According to BEEF-vdW on rescaled rev-vdW-DF2 geometries, substitutional W at a site 2.1 Å below the Mo(110) surface (remark: the same calculation in rev-vdW-DF2 missed its lab check on pure metals) has a formation energy of substitutional W on the Mo site (referenced to the elemental solids) of 0.01 eV and an E_seg (vs. equivalent site 4.4 Å deep, negative when this site is preferred) of 0.01 eV.
According to HSE06, O-site N next to the F interstitial (N_O–F_i) in quartz (silicon dioxide) (P3_221) (charge +1, spin 1/2, about C1 symmetry, nucleus: O with 2 Si at 1.59 to 1.63 Å, 2.64 Å from the atom with the most spin) has a spin-up minus spin-down p occupation in the atom's PAW sphere of 0.011 electrons.
According to r2SCAN+rVV10 on rescaled r2SCAN geometries, the O interstitial (O_i) in tungsten (W) (Im-3m) (lowest-energy site, O coordinated by 4 W, relative to gas-phase O2) (remark: the same calculation in r2SCAN missed its lab check on heats of solution) has a dissolution energy neglecting zero-point vibrations of 0.81 eV and an energy of solution corrected for zero-point vibrations using r2SCAN frequencies of 0.87 eV.
According to r2SCAN on r2SCAN+rVV10 geometries, a surface O atom (bonded to H and 3 Ti; level with the adsorbate-free surface's top heavy atom) beside adsorbed atomic H on TiN(111) slab capped by a complete O plane in place of the next N plane, with one O–H bond per three capping O atoms (adsorbate coverage of 1.08 per nm²) (remark: an idealized termination; at best metastable, as a reacted form is lower) has a Bader charge on O in the ground state of -1.36 e and a q_Bader(O) with the core hole (hole charge included) of -0.92 e.
At the ωB97M-V//ωB97X-D3(BJ) level, the O-loss channel forming TaCl3⁻ in DEA to gaseous TaOCl3 (remark: not checked against measurements; a ground state's spin is unsure) shows a thermochemical reaction threshold ΔE(0 K) of 6.64 eV.
According to rev-vdW-DF2, one S atom filling a single Si vacancy in the top atomic layer of the Si-terminated (111) facet of NiSi2 has a perpendicular height of sulfur measured from the outermost atoms of the clean surface of 0.12 Å, a S displacement from the ideal lattice site of 0.12 Å, a shortest d(S–Ni) of 2.35 Å, a shortest d(S–Si) of 2.77 Å, a S Bader charge of -0.55 e and a maximum host-atom displacement Δr_max of 0.06 Å.
According to PBEsol, Ti substituting for Si at the (211) twin boundary in C11b WSi2 (1 solute atom per 0.85 nm²) (remark: not checked against measurements) has a Rice-Wang ΔW_sep per solute, most favorable free-surface site on either side of the fracture (< 0 embrittling) of 0.91 eV.
According to r²SCAN, an O atom (bonded to 1 In and 2 Ga; to 2 In and 1 Ga without the defect; 2.50 Å from the defect) at an O vacancy holding two H (charge 0; as two H on metals; the missing O was bonded to 1 In and 2 Ga; nearest metals Ga at 1.9 Å, In at 2.4 Å, In at 3.1 Å, Ga at 3.3 Å and Ga at 3.4 Å) in In-Ga-O in the amorphous phase (In:Ga at. ratio 1:2) (remark: not checked against measurements; a learned potential made the glass; includes a lasting rearrangement of the glass; with the core hole its sign may differ) has an initial-state oxygen 1s core-electron binding energy minus its mean value in the film without defects of -0.58 eV and an O 1s binding energy shift without final-state effects, relative to the same atom in the absence of the defect of 0.02 eV.
At the r2SCAN on r2SCAN+rVV10 geometries level, a surface Cu atom (bonded to 9 Cu, and to O of the adsorbate; 0.1 Å above the adsorbate-free surface's top heavy atom) beside intact adsorbed EtCOOH on bare Cu(111) surface (adsorbate coverage of 1.14 per nm²) shows a Bader charge on Cu in the ground state of 0.18 e and a q_Bader(Cu) with the core hole (hole charge included) of 0.68 e.
At the r2SCAN+rVV10 level, a free-standing (001) film of 5 cation layers cut from brookite (Pbca) TiO2 (indexed on a 9.2 × 5.4 × 5.1 Å cell, bare) (remark: not checked against measurements; these methods wrongly put other TiO2 phases below rutile) shows a relative energy with respect to the bulk rutile phase (P42/mnm) of 421.7 meV per cation and a bulk energy of the corresponding polymorph with respect to rutile (P42/mnm) of -15.8 meV per cation.
According to r2SCAN-D4/SMD//B3LYP-D4, the aqueous cleavage of the Si-O bond of Si(OH)2(O⁻)-OSiH3 (a cluster model of SiO2 in an alkali) by water (helped by H3PO4) (3 additional explicit H₂O, etchant at 1 mol L⁻¹, alternative pathway (associative) rather than the lowest found) (remark: this method missed its lab check) has a Gibbs free energy barrier at 25 °C (largest rise from the reactants or any preceding minimum) of 62.5 kJ/mol.
According to RPBE//rev-vdW-DF2, the reaction HCl* + O* → OH* + Cl* on Ni/Si-terminated NiSi(111) precovered with 10.4 O per nm² (surface cell area 1.16 nm²) (remark: the layer has a lower arrangement that the search missed; the surface itself rearranges; the layer rearranges into a higher form than its reference, and a lower one may exist; the search may have missed a lower arrangement of the layer; may include a further rebuilding of the surface; it binds differently on the clean surface; the top lies below the separated reactants or products) has a coverage-induced shift of the transition-state energy from its clean-surface value, both relative to the gas phase of -0.24 eV.
At the r2SCAN ΔSCF level, an O atom (neighbours In at 2.09 Å (which has 5 O), In at 2.10 Å (6 O), In at 2.10 Å (3 O); 3.03 Å from the defect) at interstitial H (charge -1; as H on metal; nearest metals In at 1.7 Å, In at 3.1 Å, In at 3.2 Å, Ga at 3.4 Å and Ga at 3.5 Å) in In-Ga-Zn oxide (amorphous, 2:2:1 metal atomic ratio) (remark: not checked against measurements; a learned potential made the glass; usually not the lowest form at this charge; includes a lasting rearrangement of the glass; without the cell's charged background, about 0.2 eV higher per unit of positive charge) shows an O 1s XPS binding energy shift vs. the mean over O atoms in the defect-free film of -1.00 eV.
According to PBEsol, yttrium-doped tetragonal ZrO2 (P42/nmc) with a dopant cation fraction of 6.25%, compensating oxygen vacancies at a site fraction of 1.56% and the dopants filling neighboring cation planes one by one along the polar phase's c direction (variable-cell relaxation to zero stress, Zr30Y2O63 supercell) (remark: the same calculation in r2SCAN+rVV10 missed its lab check) has a ΔE relative to the polar Pca2_1 phase of -2.5 meV per formula unit.
According to r²SCAN, Ta on Al's site in α-Al2O3 (R-3c) (remark: the spin is unsure) has a μ_Ta in the PAW sphere at defect charge state q = 0 of 1.42 μB, a μ_Ta in the PAW sphere at defect charge state q = -1 of 1.99 μB and a μ_Ta in the PAW sphere at defect charge state q = -2 of 1.33 μB.
According to r²SCAN, an H atom (neighbours Ga at 1.80 Å (which has 4 O), In at 1.96 Å (4 O); nearest O at 2.54 and 2.65 Å) at an O vacancy holding one H (charge +1; as H on metal; the missing O was bonded to 1 In, 1 Ga and 1 Zn; nearest metals Ga at 2.0 Å, In at 2.1 Å, Zn at 2.7 Å, In at 3.1 Å and Ga at 3.4 Å) in a-InGaZnO4 (cooling rate 270 K/ps) (remark: such values missed their lab check, which had only other elements; a learned potential made the glass) has a ²H QCC (C_Q) of 0.057 MHz and a ηQ of 0.17.